Simulation summary

Task: estimate the r2SCAN meta-GGA result for La2IrPt (Amm2).
Answer: L* value 79, CIE 1976 a* coordinate 0.00, CIELAB b* 0.00 and CIE 1976 a,b chroma 0.00

Task: estimate the r2SCAN meta-GGA result for YPd7Sb2 (I4/mmm).
Answer: reflectance at a wavelength of 450 nm 55 %, reflectance at a wavelength of 550 nm 56 %, reflectance at a wavelength of 633 nm 58 % and reflectance at a wavelength of 650 nm 58 %

Task: estimate the r2SCAN meta-GGA result for AgPtF5 (C2/c).
Answer: band gap pressure coefficient 0.6 meV/GPa, calculated bandgap volume deformation potential αV -0.02 eV, calculated volume deformation potential of the minimum direct band gap -0.17 eV and bulk modulus 34.4 GPa

Q: What does r2SCAN meta-GGA give for Cu7Ga (Fm-3m)?
A: The shear modulus is 54.6 GPa, the tensile modulus is 147 GPa, the Poisson's ratio σ is 0.34, the ρ is 9.06 g cm⁻³, the bulk modulus is 156 GPa and the elastic anisotropy (universal index) is 1.8.

Task: estimate the r2SCAN meta-GGA result for Ag6InSb (P4/mmm).
Answer: Vzz(In) -1.42 ×10²¹ V/m², EFG asymmetry (In) 0.00, abs(CQ) for In 26.5 MHz, In NQR frequency ν_NQR (highest line) 4.41 MHz, Vzz(Sb) 2.83 ×10²¹ V/m² and EFG asymmetry (Sb) 0.00

Task: estimate the r2SCAN meta-GGA result for ordered Zr0.25Ti0.75Co (P4/mmm).
Answer: shortest Ti–Co distance 2.60 angstrom and shortest Zr–Co distance 2.68 angstrom

Q: What does r2SCAN meta-GGA give for CaFeCoC2 (I-4m2)?
A: The shortest Co–C distance is 1.90 angstrom, the shortest Fe–C distance is 1.90 angstrom and the shortest Ca–C distance is 2.91 angstrom.

Q: What does r2SCAN + SOC give for C5H5Cl2N3 (Iba2)?
A: The valence-band spin splitting is 0.00 meV and the conduction-band spin splitting is 0.00 meV.